[DFT-LDA] ScHSSe (Cmc2_1, orthorhombic) (remark: doubtful: it includes the strain energy of another functional's geometry): formation enthalpy = -1.22 eV per atom
[r2SCAN meta-GGA] Ga3CoTi4 (Pmm2, orthorhombic): formation enthalpy = -0.43 eV per atom
[PET-OMAD-S+D3(BJ) (machine-learned potential)] ordered HgSn0.5Si0.5P2 (I-4, tetragonal), at the lattice parameters of Hg2GeSiP4: B0 = 108 GPa
[r2SCAN+rVV10] Mn2TiSe6 (P-3m1, trigonal), at p = 2 GPa: volume per atom = 20.3 Å3/atom
[r2SCAN meta-GGA] InSc6YN8 (C2/m, monoclinic), (001) in-plane biaxial strain of +3%, no out-of-plane cell relaxation: theoretical direct band gap = 0.823 eV
[AM05] InLaS2 (R-3m, rhombohedral), at p = 0.5 GPa: conduction-band effective mass = 1.22 m_e
[SCAN] AgZr2 (I4/mmm, tetragonal) (remark: doubtful: it includes the strain energy of another functional's geometry): formation enthalpy = -0.15 eV per atom
[HSE06 hybrid DFT] Na2IrF6 (P-31m), at 10 GPa: largest local spin magnetic moment μ_spin = 0.620 Bohr magnetons
[DFT (PBEsol)] MnN (I4/mmm), -1% biaxial strain in the (001) plane (remark: doubtful): MAE per unit volume (positive for easy-axis anisotropy) = 1.498 MJ/m³
[PET-OMAD-S (machine-learned potential)] Sc2SbTe (Pmmn, orthorhombic): VRH shear modulus G = 38.12 GPa, Hill Young's modulus EH = 96.52 GPa, Poisson's ratio νH in the Hill approximation = 0.266, polycrystalline P-wave velocity = 4.608 km s⁻¹, polycrystalline shear wave velocity = 2.602 km s⁻¹, Debye temperature (elastic) = 294.6 K
[rVV10] InSb3STe5 (Cm, monoclinic) (remark: without LO-TO splitting): maximum zone-center phonon frequency (no LO-TO splitting) = 177 cm-1
[HSE06 hybrid DFT] Ta2NiCl12 (P-1, triclinic): largest local spin magnetic moment μ_spin = 1.701 Bohr magnetons
[r2SCAN meta-GGA] Mg2GeO4 (C2/m), on the lattice of Mg2SnO4 (remark: doubtful: a control may not isolate what it is meant to, or may not be quite as described): conduction-band effective mass = 0.34 m_e
[HSE06 hybrid DFT] Ni4AgSe8 (F-43m), +0.8% uniaxial strain along [111]: density of states within about 0.4 eV of the Fermi energy = 0.414 states/eV per atom, E_strained − E_unstrained = 0.304 meV/atom, uniaxial stress (tension positive) = 0.605 GPa
[DFT-LDA] Ru2CeAs2 (I4/mmm, tetragonal), (001) in-plane biaxial strain of +2%, no out-of-plane cell relaxation: theoretical band gap = 0.00 eV
[DD-r2SCANH] ordered MgS0.25Se0.75 (Amm2, orthorhombic), biaxial ε∥ = +2.4%, (001) plane: theoretical band gap = 4.37 eV
[r2SCAN meta-GGA] In2Sc2YN5 (R3m, rhombohedral): volume per atom = 12.6 Å3/atom
[WC] ordered Hf0.5Ti0.5GeO4 (I-4, tetragonal), biaxial ε∥ = +1.6%, (001) plane: volume per atom = 10.1 Å3/atom
[r2SCAN meta-GGA] CuBSi4N4 (P-43m, cubic) (remark: doubtful: the gap is so narrow that the bands may be inverted): mh* (harmonic average over directions) = 1.101 m_e
[SCAN+rVV10] Sr8SnPbO12 (R-3), +2% uniaxial strain along [11-20]: median photon energy of the optical transitions = 8.497 eV
[HSE06 hybrid DFT] InAlN2 (P3m1): conduction-band effective mass = 0.20 m_e
[HSE06 hybrid DFT] InCuNi2 (Fm-3m, cubic): formation enthalpy = -0.08 eV per atom
[SevenNet-0+D3(BJ) (machine-learned potential)] PbRb2Sb2 (Ibam, orthorhombic): volume per atom = 43.4 Å3/atom
[r2SCAN+rVV10] BiAs2PSe2Te4 (Pm, monoclinic): volume per atom = 28.2 Å3/atom